Calculated properties

At the r2SCAN+rVV10 on r2SCAN geometries level, cobalt interstitial in amorphous SrTiO3 (in charge state +1, EF = (E_VBM + E_CBM)/2, averaged over the most favourable site per cell) (remark: not checked against measurements; a learned potential made the glass) shows a heat of solution relative to bulk Co of 0.46 eV and a formation energy with μ_Co set to the energy of an isolated Co atom of -4.43 eV.
At the RPBE on rescaled r2SCAN geometries level, vacancy-trapped fluorine in palladium (Fm-3m) (F coordinated by 12 Pd, vacancy formation energy included, F referenced to gas-phase F2) (remark: not checked against measurements; run without spin, though r2SCAN would give the crystal moments) shows a solution energy E_sol excluding zero-point energy of 0.17 eV and an impurity solution energy after r2SCAN zero-point correction of 0.16 eV.
According to PBEsol on r2SCAN geometries, Li on Au's site in AuAl2 (Fm-3m) (rich limits set by the pure elements or spontaneous vacancies, ignoring other compounds) (remark: not checked against measurements) has a dissolution energy of Li from bulk Li (Au-rich) of 2.37 eV and a dissolution energy of Li from bulk Li (Al-rich) of 1.01 eV.
According to PBEsol on r2SCAN geometries, Y on Si's site in Ni3Si (Pm-3m) (rich limits set by the pure elements or spontaneous vacancies, ignoring other compounds) (remark: not checked against measurements) has a dissolution energy of Y from bulk Y (Ni-rich) of 0.16 eV and a dissolution energy of Y from bulk Y (Si-rich) of 2.28 eV.
According to RPBE on r2SCAN geometries, Re on Si's site in RhSi (Pnma) (remark: not checked against measurements) has a solution energy of Re relative to bulk Re and bulk Si of 4.00 eV.
At the optB86b-vdW on r2SCAN geometries level, a sodium substitutional on silicon (Na_Si) in dinickel silicide (Pnma) (remark: not checked against measurements) shows a solution energy of Na relative to bulk Na and bulk Si of 2.89 eV.
According to RPBE on r2SCAN geometries, a magnesium substitutional on tantalum (Mg_Ta) in TiTaN2 (I4_1/amd) (ordered alloy) (remark: not checked against measurements) has a solution energy of Mg relative to bulk Mg and bulk Ta of -0.67 eV.
At the r2SCAN meta-GGA level, a bismuth substitutional on carbon (Bi_C) in niobium carbide (Fm-3m) (rich limits from the elemental reference phases or the onset of spontaneous vacancy formation, neglecting secondary compound phases) (remark: not checked against measurements) shows a dissolution energy of Bi from bulk Bi (Nb-rich) of 8.95 eV and a dissolution energy of Bi from bulk Bi (C-rich) of 9.01 eV.
At the r2SCAN meta-GGA level, the V_Ti–C complex in titanium diboride (P6/mmm) (C (3 B neighbours), off-lattice host B, energy incl. vacancy formation, C delivered from CH4 with H2 released, μ_Ti = pure Ti) (remark: not checked against measurements) shows a solution energy E_sol excluding zero-point energy of 9.21 eV and a ZPE-corrected solution energy of 8.66 eV.
According to RPBE on r2SCAN geometries, a silver substitutional on niobium (Ag_Nb) in niobium trialuminide (I4/mmm) (remark: not checked against measurements) has a solution energy of Ag relative to bulk Ag and bulk Nb of 2.38 eV.
According to r2SCAN meta-GGA, an excess Mn atom dissolved in fluorosilicate glass (SiOF) at 7% F (q = 0, average of the lowest-energy sites of the cells) (remark: not checked against measurements; the glass is a bond-switching model) has a heat of solution relative to bulk Mn of 2.02 eV and a formation energy with μ_Mn set to the energy of an isolated Mn atom of -1.20 eV.
At the RPBE on r2SCAN geometries level, interstitial silver (Ag_i) in iridium oxide (P4_2/mnm) (remark: not checked against measurements) shows a dissolution energy of Ag, referenced to bulk Ag of 5.79 eV.
At the r2SCAN+rVV10 on r2SCAN geometries level, an excess Ta atom dissolved in fluorosilicate glass (SiOF) at 7% F (in charge state +2, EF = (E_VBM + E_CBM)/2, averaged over the most favourable site per cell) (remark: not checked against measurements; the glass is a bond-switching model) shows a heat of solution relative to bulk Ta of 5.20 eV and a formation energy with μ_Ta set to the energy of an isolated Ta atom of -3.11 eV.
According to r2SCAN meta-GGA, a rhodium substitutional on nitrogen (Rh_N) in tantalum nitride (P-6m2) (rich limits from the elemental reference phases or the onset of spontaneous vacancy formation, neglecting secondary compound phases) (remark: not checked against measurements) has a dissolution energy of Rh from bulk Rh (Ta-rich) of 7.01 eV and a dissolution energy of Rh from bulk Rh (N-rich) of 9.66 eV.
According to PBEsol on r2SCAN geometries, interstitial tin (Sn_i) in zirconium carbide (Fm-3m) (remark: not checked against measurements; it pushes an atom of C off its site) has a dissolution energy of Sn, referenced to bulk Sn of 8.14 eV.
According to PBEsol on r2SCAN geometries, iridium interstitial in amorphous Si4O5N2 (in charge state +2, EF = (E_VBM + E_CBM)/2, averaged over the most favourable site per cell) (remark: not checked against measurements; a learned potential made the glass) has a heat of solution relative to bulk Ir of 6.04 eV and a formation energy with μ_Ir set to the energy of an isolated Ir atom of -2.34 eV.